When As substituting for N (site 6 of 6) in YTa3N6 (P21/m) (1 in 24) is calculated with HSE, the lattice constant a is 8.598 Å, the lattice constant b is 3.172 Å and the mean distance from the doped site to its 5 nearest neighbours is 2.579 Å.